DFT results

crystal & space group & theory & bulk modulus [GPa] \\
\hline
BaSr2Ca2O5 & C2/m & PBEsol & 94 \\
CsRb$_{2}$Cl$_{3}$ & P$\bar{3}$m1 & PBEsol & 16 \\
B2NP & I-42d & PBEsol & 243 \\
Co4Ti3Ni & Im-3m & PET-OMat-S (machine-learned potential) & 168 \\
LaTaNi$_{2}$Ge$_{2}$ & P$\bar{3}$m1 & PBEsol & 131 \\
W$_{2}$MoC$_{2}$Si & Cm & PBEsol & 300 \\
Cs$_{2}$Li$_{2}$SnO$_{4}$ & C2/m & PBEsol & 66 \\
CaTeO4 & P2/c & PET-OMat-S (machine-learned potential) & 96 \\
KRb2ScCl6 & R-3 & PET-OMat-S (machine-learned potential) & 15 \\
Mg$_{6}$S$_{2}$Te$_{3}$Se & Cm & PBEsol & 43 \\
L12 NbIr$_{3}$ & - & PBEsol & 349 \\
SnGe4 & R3m & PET-OMat-S (machine-learned potential) & 50 \\